Formula & Functional & Remark & Forward barrier E$_{a}$,fwd, referenced to the adsorbed reactant [eV] & Transition-state energy relative to the gas-phase reactant [eV] \\
\hline
H-transfer step from adsorbed H$_{2}$O to the Rh(100) surface, H$_{2}$O* → OH* + H* & optB88-vdW//rev-vdW-DF2 & the same calculation in rev-vdW-DF2 missed its lab check & 0.66 & 0.13 \\